Computed values

Calculations on a neutral vacancy on the gold sublattice (11-fold site) in Ag2Au7In2 (C2/m) (33 atoms per supercell) with TASK yield a density of states within about 0.4 eV of the Fermi level of 0.276 states/eV per atom.

Calculations on a gold atom occupying a platinum lattice site (next to 6 Co, 4 Pd and 2 Pt) in Co5PdPt2 (Pmm2) (1/8 substitution) with BEEF-vdW yield a density of states within about 0.4 eV of the Fermi level of 1.102 states/eV per atom, a spin polarisation near the Fermi level of -62.84 %, a net spin moment of the cell of 38.51 μB and a largest spin moment on one atom of 1.783 μB.

Calculations on an oxygen atom occupying a nitrogen lattice site (next to 6 Ti) in HfN3Ti2 (P4/nmm) (1/24 substitution) with OFR2 yield a density of states within about 0.4 eV of the Fermi level of 0.396 states/eV per atom.

Calculations on a copper atom occupying a silicon lattice site in Ba2Ga3Si (P-6m2) (1/4 substitution) with r2SCAN yield a density of states within about 0.4 eV of the Fermi level of 0.538 states/eV per atom.

With SCAN, we obtain for Al5Nb2Ru7 (P2/m) (remark: doubtful: the average over energy may be far from the value at the Fermi level itself, and can even change the other way) a density of states within about 0.4 eV of the Fermi level of 0.476 states/eV per atom.

With HSEsol, we obtain for a neutral Au vacancy in CaAu (Cmcm) (24-atom cell) a density of states within about 0.4 eV of the Fermi level of 0.450 states/eV per atom.

With PBEsol, we obtain for a neutral vacancy on the aluminum sublattice (next to 10 Al and 2 Ti) in Al7Ti (Fm-3m) (32 atoms per supercell) a density of states within about 0.4 eV of the Fermi level of 0.584 states/eV per atom.

With r2SCAN, we obtain for a rhodium atom occupying a cobalt lattice site in CoIrSi2Sr (I-4m2) (1/5 substitution) a density of states within about 0.4 eV of the Fermi level of 0.341 states/eV per atom.

With r2SCAN+D3(BJ)-ATM, we obtain for a cadmium atom occupying an indium lattice site (site 3 of 3) in In3N2P (Cmc21) (1/12 substitution) a density of states within about 0.4 eV of the Fermi level of 0.120 states/eV per atom.

Calculations on MgRh2Bi4 (R-3m) with PBEsol yield a density of states within about 0.4 eV of the Fermi level of 0.532 states/eV per atom.

Calculations on Cl substituting for C in rock-salt TiC (Fm-3m) (1 in 27) with HSE06 yield a density of states within about 0.4 eV of the Fermi level of 0.142 states/eV per atom.

With HSE12, we obtain for Cr3Ir (Pm-3n) a density of states within about 0.4 eV of the Fermi level of 0.663 states/eV per atom.